At the r²SCAN level, ThMn7Pt23Au in Amm2 shows a ΔHf of -0.55 eV/atom.
According to r2SCAN+rVV10, As2S9 in P321 has a ΔHf of 0.02 eV/atom.
In experiments on SO3 (beta, P21/c), the formation enthalpy is -454.51 kJ/mol. According to r2SCAN+rVV10, SO3 in R-3c has a ΔHf of -0.36 eV/atom.
At the r²SCAN level, TiSiS in I4/mmm shows a ΔHf of -0.97 eV/atom.
According to r²SCAN, InP2O2N3 in Cm has a ΔHf of -1.18 eV/atom.
Experimentally, MnS (F-43m) has a formation enthalpy of -47.6 kcal/mol, or -1.03 eV/atom (β, sphalerite, 298 K). According to HSE, β-MnS in F-43m has a ΔHf of -1.21 eV/atom.
According to r2SCAN+rVV10, RbNbSe2 in P21/m has a ΔHf of -1.12 eV/atom.
According to r2SCAN+rVV10, Bi30MoSbSe40S8 in P1 has a ΔHf of -0.35 eV/atom.